Simulation summary

I41/amd Mo2N(001) on F-43m BeS(100) / r2SCAN+rVV10 (remark: this method failed a lab check: work of separation) / ideal work of separation 1.77 J/m^2
Cr(110) on TiO2(101) (anatase structure) / r2SCAN+rVV10 (remark: this method failed a lab check: a work of adhesion's change between two substrates) / ideal work of separation 1.75 J/m^2 / adhesion work (no more than twice the surface energy of the metal) 1.75 J/m^2 / contact angle (CA) 116 °